First-principles data

Formula	Space group	Case	Method	Magnetization M [μB per atom]
CaMnO3	No. 221	under 7.5 GPa pressure	GGA-PBE	0.00
ScCoO3	P4mm	at 3 GPa	TPSS	0.40